Calculated properties

| formula | symmetry | theory | remark | energy of mixing from Li2MgCoN2 and Li2CdCoN2 in the R3m structure [meV/atom] |
|---|---|---|---|---|
| ordered Li<sub>2</sub>Mg<sub>0.5</sub>Cd<sub>0.5</sub>CoN<sub>2</sub> | Pm, No. 6 | PBEsol+SOC | not the ground state; doubtful: it includes the strain energy of another functional's geometry | 72.75 |